First-principles data

The initial uptake of (ethylcyclopentadienyl)(pyrrolyl)ruthenium with no inhibitor on TiN(111) with a monolayer of O occupying the next N sites and an H:O ratio of 1:3 in that layer, versus amorphous SiO2 with 4.1 OH per nm² (precursor at 10 Pa) was studied in transition-state theory on optB88-vdW//r2SCAN+rVV10 (no better than guessing on published processes) (remark: r2SCAN+rVV10 missed its lab check on sticking probabilities; first steps on ideal surfaces, not a film's selectivity; one patch of a glass that a learned potential made; the slab has a lower form; this approach missed its lab check on selectivity; uptake on SiO2 is rough; uptake on oxidised TiN may be too high), where its base-10 logarithm of the oxidized-TiN-to-SiO2 uptake rate ratio at 350 °C equals -3.5.
Within rev-vdW-DF2//r2SCAN+rVV10, B2H6 adsorbed on dried amorphous SiO2, with strained, exposed Si and 1.4 free OH per nm² (coverage 0.69 per nm², intact) (remark: the same calculation in r2SCAN+rVV10 missed its lab check; one small patch, and a learned potential made the glass; the surface is metastable, as it has a lower form) is found to have an adsorption energy (negative if bound) of -0.39 eV.
An O atom (bonded to 1 In and 3 Zn; 3.88 Å from the defect) at an O vacancy holding two H (charge +2; as one H on metal and a hydroxyl; the missing O was bonded to 3 In and 1 Zn; nearest metals Zn at 2.1 Å, In at 2.1 Å, In at 2.2 Å, In at 2.7 Å and Zn at 2.8 Å) in amorphous In-Zn oxide (In:Zn = 1:3) was studied in r2SCAN (remark: not checked against measurements; a learned potential made the glass; without the cell's charged background, about 0.2 eV higher per unit of positive charge; with the core hole its sign may differ), where its initial-state O 1s core-level shift (CLS) from the mean O binding energy in the defect-free film equals 0.42 eV and its initial-state O 1s core-level shift (CLS) from the same atom's binding energy in the pristine structure equals 0.00 eV.
Within r2SCAN, Cu replacing Al at the Σ5 (310) symmetric tilt boundary about [001] in the θ phase CuAl2 (one antisite atom per 0.91 nm²) (remark: not checked against measurements) is found to have a Rice-Wang Δ(2γ_int) per antisite atom, negative if embrittling, with the antisite atom at its most stable site on either fracture surface of 0.18 eV, an antisite-induced change in the work of separation per area, most stable site on either fracture surface of 0.03 J m⁻² and a ΔE_seg^s, bulk CuAl2 substitutional site → most stable site on either fracture surface, antisite atom (negative if segregation is favored) of -0.40 eV.
Within RPBE//rev-vdW-DF2, the splitting of surface-bound C2H2 into 2 surface-bound CH fragments on rhodium(111) with a pre-existing carbon coverage of 4.0 atoms per nm² (1.01 nm² cell) (remark: not checked against measurements) is found to have a ΔE_r (each adsorbed species calculated separately) of -0.26 eV.
Within r2SCAN, Ce-doped o-HfO2 (Pca2₁) at 12.5% of the cation sites, with the dopants layered in successive adjacent cation planes perpendicular to b (stress-free, Hf28Ce4O64 cell) is found to have a unit-cell edge length a of 5.285 Å, a unit-cell edge b of 5.090 Å and a lattice parameter c of 5.119 Å.
The reaction RuO4 → RuO3* + O* at a full inhibitor layer of acetic acid (bound by AcOH → C2H3O2* + ½ H2; 6.7 per nm²), less one molecule per cell, on bare Cu(111) (1.48 nm² cell) was studied in rev-vdW-DF2//r2SCAN+rVV10 (remark: not checked against measurements; the inhibitors move aside, over an unknown barrier), where its transition-state energy referenced to the reactants at infinite separation equals -0.39 eV, its reaction barrier from the adsorbed state equals 1.16 eV, its E_TS(inhibited) − E_TS(uninhibited), each at its best site equals 1.41 eV and its adsorbed-product state energy with respect to the isolated reactants equals -0.46 eV.
Within r2SCAN, a vacancy of O in alpha-Al2O3 (R-3c) (in its lowest form at each charge) (remark: the supercell may bias an open shell's anisotropy; not checked against measurements) is found to have a change in formation energy per unit tensile biaxial strain in the (001) plane for charge state +1 with the Fermi level at the valence band maximum of 60 meV/%, a strain sensitivity of the defect formation energy under [100] uniaxial tensile stress, signed minimum over orientations (q = +1, Fermi level at VBM) of 9 meV/% and an upper limit over orientations of the formation energy vs. tensile strain slope, uniaxial stress along [100], charge +1, Fermi energy at the valence band edge of 27 meV/%.